crystal & symmetry & case & theory & result \\
\hline
K6MnF8 & Fm-3m, #225 & neutral manganese vacancy, at the Mn-rich extreme & r²SCAN+U & E_form 4.70 eV \\
Y10S19 & P4_2/n, #86 & - & r²SCAN+rVV10 & net magnetic moment μ 0.00 μ_B/atom \\
bismuth nickel manganese oxide (Bi2NiMnO6) & C2/c, #15 & - & r²SCAN+U+rVV10 & bulk modulus 146 GPa \\
Cu4Ge & I4/m & (121) surface & DFT (r2SCAN) & workfunction 4.85 eV \\